The ligand transfer F* + TiCl4 → Cl* + TiFCl3, which hands Cl to a top Zr atom (originally bonded to 5 F and 3 O; already with 2 Cl in place of as many F) on F-terminated m-ZrO2(-111) (18.0 F nm⁻²) (simulation cell with a 1.33 nm² cross-section parallel to the surface) was studied in r²SCAN+rVV10 (remark: other bonds change too; the ligand ends on another atom; the starting surface has a lower form; the surface is metastable, as it has a lower form), where its final-state Cl-Zr distance between the intended bonding atoms equals 4.66 Å.